DFT-r2SCAN gives a Zn atom (bonded to 4 O; 2.89 Å from the defect) at an O vacancy holding one H (charge -1; as H on metal; the missing O was bonded to 3 In; nearest metals In at 1.9 Å, In at 1.9 Å, In at 2.0 Å, Zn at 2.9 Å and Ga at 3.5 Å) in amorphous InGaZnO4 generated with a cooling rate of 3 K/ps (remark: such values missed their lab check; a learned potential made the glass; metals trap two of the electrons, and in HSE06 such forms are almost never as stable as charge +1; includes a lasting rearrangement of the glass) a zinc-67 quadrupolar coupling C_Q of 18.9 MHz and an asymmetry ηQ of the quadrupole coupling tensor of 0.73.
DFT-r2SCAN gives a Zn atom (bonded to 4 O; 2.88 Å from the defect) at an O vacancy holding two H (charge 0; as two H on metals; the missing O was bonded to 4 Zn; nearest metals Zn at 1.7 Å, Zn at 1.8 Å, Zn at 2.8 Å, Zn at 2.9 Å and Zn at 3.7 Å) in amorphous Ga-Zn oxide (Ga:Zn = 1:5) (remark: such values missed their lab check; a learned potential made the glass) a zinc-67 quadrupolar coupling C_Q of 37.9 MHz and an asymmetry ηQ of the quadrupole coupling tensor of 0.75.
LAK on r2SCAN geometries gives a Zn atom (bonded to 3 O; 3.57 Å from the defect) at interstitial H (charge +1; as a hydroxyl; nearest metals Ga at 2.4 Å, Ga at 2.5 Å, Zn at 2.8 Å, Zn at 2.9 Å and Zn at 3.3 Å) in amorphous gallium-zinc oxide (2:1 Ga:Zn) (remark: such values missed their lab check; a learned potential made the glass; includes a lasting rearrangement of the glass) a zinc-67 quadrupolar coupling C_Q of 59.7 MHz.
HSE06 on r2SCAN geometries gives a Zn atom (bonded to 4 O; 2.85 Å from the defect) at an O vacancy holding one H (charge -1; as H on metal; the missing O was bonded to 1 In and 2 Zn; nearest metals Zn at 1.9 Å, Zn at 1.9 Å, In at 2.5 Å, Zn at 3.0 Å and Ga at 3.1 Å) in amorphous In-Ga-Zn oxide (In:Ga:Zn = 1:1:4) (remark: such values missed their lab check; a learned potential made the glass; metals trap two of the electrons, and in HSE06 such forms are almost never as stable as charge +1; includes a lasting rearrangement of the glass) a zinc-67 quadrupolar coupling C_Q of 18.1 MHz.
DFT-r2SCAN gives a Zn atom (bonded to 4 O; 2.94 Å from the defect) at an O vacancy (charge +2; the missing O was bonded to 1 In and 2 Zn; nearest metals In at 2.3 Å, Zn at 2.6 Å, Zn at 2.9 Å, Zn at 2.9 Å and Zn at 3.1 Å) in amorphous In-Ga-Zn-O (In:Ga:Zn = 1:3:6) (remark: such values missed their lab check; a learned potential made the glass) a zinc-67 quadrupolar coupling C_Q of -15.5 MHz and an asymmetry ηQ of the quadrupole coupling tensor of 0.54.
LAK on r2SCAN geometries predicts that a Zn atom (bonded to 4 O; 3.19 Å from the defect) at interstitial H (charge -1; as a hydroxyl; nearest metals Zn at 2.3 Å, Zn at 2.5 Å, Zn at 2.7 Å, In at 2.7 Å and In at 2.8 Å) in amorphous In-Ga-Zn oxide (In:Ga:Zn = 4:2:3) (remark: such values missed their lab check; a learned potential made the glass; it may ionize in a larger cell; metals trap two of the electrons, and in HSE06 such forms are almost never as stable as charge +1) has a zinc-67 quadrupolar coupling C_Q of 22.5 MHz.
HSE06 on r2SCAN geometries predicts that a Zn atom (bonded to 4 O; to 5 O without the defect; 2.05 Å from the defect) at an O vacancy (charge +2; the missing O was bonded to 2 In and 1 Zn; nearest metals Zn at 2.0 Å, In at 2.4 Å, In at 2.5 Å, In at 3.4 Å and In at 3.5 Å) in amorphous In-Ga-Zn-O (In:Ga:Zn = 5:1:3) (remark: such values missed their lab check; a learned potential made the glass) has a zinc-67 quadrupolar coupling C_Q of -19.8 MHz.
DFT-r2SCAN predicts that a Zn atom (bonded to 5 O at 1.99 to 2.18 Å) in amorphous In-Ga-Zn-O (In:Ga:Zn = 10:1:1) (defect-free quenched configuration #4) (remark: such values missed their lab check; a learned potential made the glass; the sign means little, as η is near 1) has a zinc-67 quadrupolar coupling C_Q of -19.0 MHz and an asymmetry ηQ of the quadrupole coupling tensor of 0.95.
HSE06 on r2SCAN geometries gives a Zn atom (bonded to 4 O; 2.94 Å from the defect) at an O vacancy holding two H (charge +2; as one H on metal and a hydroxyl; the missing O was bonded to 1 In, 1 Ga and 2 Zn; nearest metals Ga at 1.7 Å, Zn at 2.1 Å, Zn at 2.3 Å, In at 2.8 Å and Ga at 3.5 Å) in amorphous In-Ga-Zn-O (In:Ga:Zn = 1:3:2) (remark: such values missed their lab check; a learned potential made the glass) a zinc-67 quadrupolar coupling C_Q of 18.7 MHz.
HSE06 on r2SCAN geometries predicts that a Zn atom (bonded to 4 O; 3.30 Å from the defect) at an O vacancy holding two H (charge +2; as one H on metal and a hydroxyl; the missing O was bonded to 1 In and 3 Zn; nearest metals Zn at 1.9 Å, Zn at 2.2 Å, In at 2.3 Å, Zn at 2.8 Å and Zn at 3.1 Å) in amorphous In-Zn oxide (In:Zn = 1:5) (remark: such values missed their lab check; a learned potential made the glass) has a zinc-67 quadrupolar coupling C_Q of 26.0 MHz.
LAK on r2SCAN geometries predicts that a Zn atom (bonded to 4 O at 1.88 to 1.99 Å) in amorphous In-Ga-Zn-O (In:Ga:Zn = 1:1:2) (defect-free quenched configuration #6) (remark: such values missed their lab check; a learned potential made the glass; the sign means little, as η is near 1) has a zinc-67 quadrupolar coupling C_Q of -19.7 MHz.
DFT-r2SCAN predicts that a Zn atom (bonded to 4 O at 1.85 to 2.06 Å) in amorphous indium-zinc oxide (1:3 In:Zn) (defect-free quenched configuration #4) (remark: such values missed their lab check; a learned potential made the glass) has a zinc-67 quadrupolar coupling C_Q of -31.5 MHz and an asymmetry ηQ of the quadrupole coupling tensor of 0.28.